Computed values

When an iridium-on-silicon substitution in 3C-carborundum (3C polytype, charge 0, spin 1/2, about Cs symmetry, nucleus: Ir with 4 C at 1.99 to 2.00 Å, part of the defect and with the most spin) is calculated with HSE06 (remark: transition-metal guests' couplings missed their lab check; probably depends on the cell's size; much of the isotropic part may be the PAW potential's error; the PAW potential made test molecules' isotropic parts too large; the orbital term is left out, and may be large; the isotropic part lacks core polarization; in a test radical the isotropic part was over 25% off the all-electron value), the isotropic ¹⁹³Ir hyperfine coupling a is -20.3 MHz.